Calculated properties

r2SCAN+D4 predicts that GeTe3I2 in P-3m1 has an electron effective mass m* of 0.21 m₀.
r²SCAN predicts that Li2BeSbH in R3m has an electron effective mass m* of 0.41 m₀.
r²SCAN predicts that ZnCdGe2O6 in Pbca, No. 61 has an electron effective mass m* of 0.30 m₀.
r2SCAN+rVV10 gives AlSrSiH in P3m1, No. 156 an electron effective mass m* of 0.35 m₀.
r²SCAN predicts that Hg2P3Cl in C2/c, No. 15 has an electron effective mass m* of 0.37 m₀.
r²SCAN gives KFeSe2 in I-4m2 an electron effective mass m* of 2.08 m₀.
r2SCAN+rVV10 gives Al2SeS2 in Cc, No. 9 an electron effective mass m* of 0.57 m₀.
r2SCAN+rVV10 gives tetragonal silicon disulfide an electron effective mass m* of 0.49 m₀.
r2SCAN+D4 gives SmSI-type hafnium nitride chloride an electron effective mass m* of 0.89 m₀.
r²SCAN gives lead metatantalate in P-31m, No. 162 an electron effective mass m* of 0.98 m₀.
r²SCAN gives ordered Mg0.5Cd0.5O in Fd-3m, No. 227 an electron effective mass m* of 0.26 m₀.
r2SCAN+rVV10 predicts that NbSe2Br2 in P-1, No. 2 has an electron effective mass m* of 1.34 m₀.
r²SCAN gives MnLiSb in P4/nmm, No. 129 an electron effective mass m* of 0.81 m₀.
r²SCAN predicts that ordered Ga0.5Al0.5N in Pmn21, No. 31 has an electron effective mass m* of 0.26 m₀.
r2SCAN+rVV10 gives hexagonal cadmium(II) hydroxide an electron effective mass m* of 0.34 m₀.
r²SCAN gives diopside-type MgCaGe2O6 an electron effective mass m* of 0.41 m₀.
r²SCAN predicts that Ga2ZnSiN4 in I-42m, No. 121 has an electron effective mass m* of 0.26 m₀.
r2SCAN+rVV10 gives ZnCl2 in R-3m an electron effective mass m* of 0.58 m₀.
r²SCAN gives LiMnAs in P4/nmm an electron effective mass m* of 0.75 m₀.
r²SCAN gives GaAcO3 in Cmcm, No. 63 an electron effective mass m* of 0.47 m₀.
r²SCAN predicts that SnP2S6 in R3 has an electron effective mass m* of 0.69 m₀.
r²SCAN predicts that Mg2Mn3Se3S2 in I4/mmm has an electron effective mass m* of 1.53 m₀.
r²SCAN gives double perovskite barium indium tantalate an electron effective mass m* of 2.62 m₀.
r²SCAN predicts that MgSr2TeO6 in I4/m, No. 87 has an electron effective mass m* of 0.45 m₀.
r²SCAN gives AlCsTe2 in I-42d, No. 122 an electron effective mass m* of 0.71 m₀.
r2SCAN+rVV10 predicts that kesterite-type CZGSe has an electron effective mass m* of 0.08 m₀.
r2SCAN+U predicts that nickel aluminum oxide in Imma, No. 74 has an electron effective mass m* of 4.99 m₀.
r²SCAN gives MoTh3Y2O12 in P4/nbm, No. 125 an electron effective mass m* of 12.13 m₀.
r²SCAN gives double perovskite BiYBa2O6 an electron effective mass m* of 0.52 m₀.
r2SCAN+rVV10 predicts that Tl3VO4 in Imm2 has an electron effective mass m* of 0.86 m₀.
r2SCAN+rVV10 predicts that LiCuThI6 in R3 has an electron effective mass m* of 2.74 m₀.
r²SCAN predicts that Ba3Sc2WO9 in P-3m1 has an electron effective mass m* of 1.08 m₀.